{"compound": "Zr₂TaS₆", "system": "neutral vacancy on the S sublattice (V_S) (next to 2 Ta and 1 Zr) in a sheet, 27-atom cell", "method": "r2SCAN+SOC", "work function φ [eV]": 5.26}
{"compound": "Sr₃Rh₄Zn₂", "system": "(001) surface slab, about 8 Å thick (on the ordered crystal's own axes)", "method": "r2SCAN", "work function φ [eV]": 2.85}
{"compound": "Ta₂NiGe", "space_group": "P2₁/m", "system": "(001)-oriented surface, 13.1 Å film", "method": "r2SCAN", "work function φ [eV]": 3.92}
{"compound": "NiAg2Al4", "space_group": "I4mm", "system": "(100) surface, 5.7 Å film", "method": "PBEsol", "remark": "doubtful: the cells may differ in a second way, such as a distortion that only some of them made, so their differences needn't come from the stated change", "work function φ [eV]": 4.31}